r²SCAN with half a core hole predicts that a random O atom in a-GaZnO (Ga:Zn = 1:1) (defect-free) (remark: such values missed their lab check; a learned potential made the glass) has a 1σ of the O K-edge XANES centroid (N = 64 sites) of 0.24 eV, a centroid of the O K-edge X-ray absorption spectrum from 528 to 548 eV, broadened by 1 eV, aligned to the experimental peak of ZnO and averaged over the 27 O sites coordinated by 2 Ga and 1 Zn of 539.20 eV, a centroid of the O K-edge X-ray absorption spectrum from 528 to 548 eV, broadened by 1 eV, aligned to the experimental peak of ZnO and averaged over the 5 O sites coordinated by 2 Ga and 2 Zn of 539.16 eV, an O K-edge XAS centroid (528–548 eV, 1 eV broadening, calibrated to the measured ZnO peak, averaged over the 5 O sites bonded to 3 Ga) of 539.22 eV, a centroid of the O K-edge X-ray absorption spectrum from 528 to 548 eV, broadened by 1 eV, aligned to the experimental peak of ZnO and averaged over the 12 O sites coordinated by 1 Ga and 2 Zn of 539.01 eV and a centroid of the O K-edge X-ray absorption spectrum from 528 to 548 eV, broadened by 1 eV, aligned to the experimental peak of ZnO and averaged over the 12 O sites coordinated by 1 Ga and 3 Zn of 538.90 eV.